Simulation summary

GaAl5Sb5As (space group Pm) by GGA-PBE (remark: doubtful: it includes the strain energy of another functional's geometry) -> GaAl5Sb6–GaAl5As6 mixing energy (Pm endmembers as reference) 18.40 meV atom⁻¹